First-principles data

zinc-blende MgSe, +1.5% equibiaxial strain in (001) by r2SCAN+D3(BJ) -> static dielectric constant 6.6